Task: estimate the r2SCAN0 result for AsGaIn₂Sb₂ (space group #44).
Answer: calculated smallest valence-to-conduction band gap at the same k-point 0.773 eV

Task: estimate the r²SCAN result for CoCuPd₈ (space group #65) (remark: without LO-TO splitting).
Answer: maximum zone-center phonon frequency (no LO-TO splitting) 236 cm⁻¹